| formula | space group | theory | remark | result |
|---|---|---|---|---|
| CaCuAuSn2 | P2/c | SOGGA | doubtful: it includes the strain energy of another functional's geometry | ΔEf -0.4 eV/atom |
| AlZnAgPd | P-43m | HSEsol | doubtful: it includes the strain energy of another functional's geometry | E − E(F-43m ordering) -10.29 meV/atom |